Simulation summary

| Compound | System | Method | Remark | log₁₀ of the uptake-rate ratio of oxidized Ru to SiO<sub>2</sub> at 150 °C | log₁₀ of the uptake-rate ratio of oxidized Ru to SiO<sub>2</sub> at 250 °C | log₁₀ of the uptake-rate ratio of oxidized Ru to SiO<sub>2</sub> at 350 °C |
|---|---|---|---|---|---|---|
| disordered RuO<sub>2</sub> on Ru(0001) with 3.8 OH nm⁻², a model of ruthenium's native oxide, versus a-SiO<sub>2</sub> with 4.1 OH nm⁻² | initial uptake of bis(cyclopentadienyl)cobalt with no inhibitor, precursor at 10 Pa | transition-state theory on r²SCAN+rVV10 (no better than guessing on published processes) | this method missed its lab check on sticking probabilities; first steps on ideal surfaces, not a film's selectivity; one patch of a glass that a learned potential made; the slab has a lower form; this approach missed its lab check on selectivity; uptake on oxidised Ru may be too high | 5.8 | 5.3 | 5.1 |